AlZn3Y4 (space group Pmmm, No. 47) | DFT (r2SCAN) | phonon-limited resistivity at 300 K along the best direction in r2SCAN, with any correction for spin-orbit coupling: 37.65 μΩ cm
antiperovskite La3InO (space group Pm-3m), spin-orbit: if heavy | DFT (r2SCAN) | phonon-limited resistivity at 300 K along the best direction in r2SCAN, with any correction for spin-orbit coupling: 25.65 μΩ cm | ratio of the highest to the lowest resistivity by direction in r2SCAN, with any correction for spin-orbit coupling: 1.00 | phonon-limited resistivity at 77 K by Ziman's formula in r2SCAN, with any correction for spin-orbit coupling: 4.64 μΩ cm | rise of the phonon-limited resistivity with temperature at 300 K in r2SCAN, with any correction for spin-orbit coupling: 0.359 % per K | Drude lifetime of the electrons at 300 K in r2SCAN, with any correction for spin-orbit coupling: 13.5 fs | plasma energy in r2SCAN, with any correction for spin-orbit coupling: 3.76 eV